Simulation summary

| compound | symmetry | functional | m$_{e}$* (DOS) [m_0] | conduction-band effective DOS at 300 K [per cm³] | spacing of the two lowest CBs [eV] | effective hole mass [m_0] | hole density-of-states effective mass [m_0] | effective DOS N$_{v}$ (T = 300 K) [per cm³] |
|---|---|---|---|---|---|---|---|---|
| CsRb$_{4}$K$_{3}$F$_{8}$ | R-3m | DFT (r2SCAN) | 0.50 | 8.8e+18 | 0.99 | 3.0 | 17 | 1.8e+21 |
| Cs2VO4H | Cmc21 | DFT (r2SCAN) | 5.7 | 3.4e+20 | 0.00 | 8.4 | 13 | 1.1e+21 |